At the transition-state theory on HSE06-D3(BJ)//r2SCAN+rVV10 level, the etch step (*Ge)2(*GeH)Ge(SH) + HF(g) + H2O(g) → (*Ge)2(*GeH)GeF + H2O(g) + H2S(g) (HF replacing SH, with H2O as the proton's relay) on germanium (100)-(2×1) whose dimers each hold one SH and one hydrogen, with all SH on the same side of the row (initial geometry of the site Ge: Ge–S 2.26 Å, Ge–Ge 2.45, 2.46 and 2.50 Å, 1.28 nm² in-plane cell) (remark: r2SCAN+rVV10 missed its lab check on barriers; the products lie above the transition state) shows a log10 of the unimolecular rate constant in s⁻¹ at 25 °C, adsorbed state to transition state of -7.2, a log10 of the unimolecular rate constant in s⁻¹ at 250 °C, adsorbed state to transition state of 0.8 and a log10 of the unimolecular rate constant in s⁻¹ at 600 °C, adsorbed state to transition state of 5.1.

According to transition-state theory on HSE06-D3(BJ)//r2SCAN+rVV10 with a ωB97M-V cluster correction, the reaction N-Zr(C5H5)(NMe2)2* + N2H4 → N-Zr(C5H5)(NMe2)(NHNH2)* + HNMe2 (co-reactant's ligand exchange; following N-H* + ZrCp(NMe2)3 → N-Zr(C5H5)(NMe2)2* + HNMe2; the grafted Zr is bonded to one NH of the surface) on β-Si3N4(0001) with 6.0 NH2 and 6.0 NH per nm² (1.50 nm² cell) (remark: r2SCAN+rVV10 missed its lab check on barriers) has a common logarithm of the rate coefficient in s⁻¹ for reaction from the adsorbed state at T = 300 °C of 4.6 and a common logarithm of the rate coefficient in s⁻¹ for reaction from the adsorbed state at T = 400 °C of 5.7.

At the transition-state theory on HSE06-D3(BJ)//r2SCAN+rVV10 level, the reaction O-V(C5H5)* + H2O → O-V(OH)* + CpH (co-reactant's ligand exchange; following O-H* + VCp2 → O-V(C5H5)* + CpH; the grafted V is bonded to one O and one OH of the surface) on α-cristobalite SiO2(101) with single silanols (one OH per surface Si) at 4.9 per nm² (surface supercell of 1.63 nm²) (remark: r2SCAN+rVV10 missed its lab check on barriers; a lower path may exist; the products lie above the transition state) shows a log10 of the rate coefficient in s⁻¹ for crossing the barrier out of the adsorbed state at 300 °C of 1.8 and a log10 of the rate coefficient in s⁻¹ for crossing the barrier out of the adsorbed state at 400 °C of 3.3.

At the transition-state theory on rev-vdW-DF2//r2SCAN+rVV10 level, the reaction CH2* → CH* + H* (decomposition of an adsorbed fragment; the group's H moves to a surface Ge atom that is two bonds from its site) bridging the two atoms of one dimer (Ge and Ge) on Si(001)-2×1 topped by a layer of Ge and otherwise clean (simulation cell of area 2.36 nm²) (remark: r2SCAN+rVV10 missed its lab check on barriers) shows a log₁₀ k at 400 °C (barrier crossing, k in s⁻¹) of -4.6, a log₁₀ k at 600 °C (barrier crossing, k in s⁻¹) of -0.5, a log₁₀ k at 800 °C (barrier crossing, k in s⁻¹) of 2.1 and a log₁₀ k at 1000 °C (barrier crossing, k in s⁻¹) of 3.9.

At the transition-state theory on HSE06-D3(BJ)//r2SCAN+rVV10 level, the reaction Si-H* + VCl4 → Si-VCl3* + HCl (ligand exchange on a hydrogen-ended surface) on 2×1-reconstructed Si(100) with each dimer atom terminated by one H (surface supercell of 1.18 nm²) (remark: not checked against measurements) shows a log10 of the rate coefficient in s⁻¹ for crossing the barrier out of the adsorbed state at 300 °C of 2.9 and a log10 of the rate coefficient in s⁻¹ for crossing the barrier out of the adsorbed state at 400 °C of 4.3.